| Crystal | System | Method | Remark | Quadrupole coupling eQVzz/h of ²⁷Al [MHz] | Net spin on the atom (in its Voronoi cell) [electrons] |
|---|---|---|---|---|---|
| w-AlN | phosphorus on the aluminum site, charge -1, spin 1/2, about Cs symmetry, nucleus: Al with 4 N at 1.87 to 1.94 Å, 3.09 Å from the atom with the most spin, mean of 2 alike | DD-PBE0 on HSE06 geometries | this charge is never the stable one | 3.89 | 0.005 |